Crystal	Case	Functional	d_min(In_ads-Ru_surf) [Å]	d_min(C_ads-Ru_surf) [Å]
trimethylindium on a clean ruthenium (0001) surface	coverage 0.99 per nm², reacted: split into InCH3 (on Ru) and 2 × CH3 (on Ru), 2 In-C bonds opened	r2SCAN+rVV10	2.69	2.28